DFT results

| Formula | Space group | Case | Functional | Remark | Result |
|---|---|---|---|---|---|
| rhombohedral Ag4Al3 | R3m | - | r²SCAN | doubtful | electronic DOS in a window of about ±0.2 eV centered on the Fermi energy 0.301 states/eV per atom |
| rhombohedral GaSnTe | R-3m | - | vdW-DF-cx | - | electronic DOS in a window of about ±0.2 eV centered on the Fermi energy 0.118 states/eV per atom |
| Cu7Zn2 | - | (10-10) film, about 12 Å thick | HSE06 | - | electronic DOS in a window of about ±0.2 eV centered on the Fermi energy 0.235 states/eV per atom |
| MgCu5 | - | (110) thin film, parent-cubic {311} orientation, thickness of about 10 Å, with replacement of the outermost copper by gold | SOGGA | - | electronic DOS in a window of about ±0.2 eV centered on the Fermi energy 0.283 states/eV per atom |
| orthorhombic VFePt2(100) surface | Pmmn | 4.3 Å thin film | MVS | doubtful | electronic DOS in a window of about ±0.2 eV centered on the Fermi energy 0.846 states/eV per atom; spin polarization P close to the Fermi level -48.51 %; max. atomic spin moment ms 3.201 Bohr magnetons |
| tetragonal LaIrGe2Si(100) surface | I4mm | 6.6 Å thin film | HSE06 | doubtful | electronic DOS in a window of about ±0.2 eV centered on the Fermi energy 0.283 states/eV per atom |
| YSc2CuAl3Ge2 | Amm2 | (110) surface, 7.6 Å film | PBEsol | - | electronic DOS in a window of about ±0.2 eV centered on the Fermi energy 0.584 states/eV per atom |
| Ta2Ru5As | Pbam | (100) surface, 5.4 Å film | r²SCAN | - | electronic DOS in a window of about ±0.2 eV centered on the Fermi energy 0.885 states/eV per atom |